L12 PdCu3 in Pm-3m by PBEsol -> density of states N(E) averaged over approximately EF ± 0.4 eV 0.397 states/eV per atom
Hf4ZrCu in P4/mmm by AM05 -> density of states N(E) averaged over approximately EF ± 0.4 eV 1.060 states/eV per atom
Hf3AlN in Cmcm, Pb at the Al position, 1 in 6 by AM05 -> density of states N(E) averaged over approximately EF ± 0.4 eV 0.494 states/eV per atom
AuCu4Sn in F-43m, In substituting for Sn, 1 in 4 by r2SCAN-L -> density of states N(E) averaged over approximately EF ± 0.4 eV 0.368 states/eV per atom